Calculated properties

According to DFT-HSE06, La-site Cr in hexagonal La2O3 (charge -1, spin 2, about C1 symmetry, nucleus: La with 7 O at 2.34 to 2.77 Å, 4.03 Å from the atom with the most spin) (remark: hardly checked against measurements for such a metal; the isotropic part lacks core polarization) has an isotropic hyperfine constant a_iso of ¹³⁹La of 1.54 MHz and a lanthanum-139 axial hyperfine parameter b (with A∥ = a + 2b) of 0.26 MHz.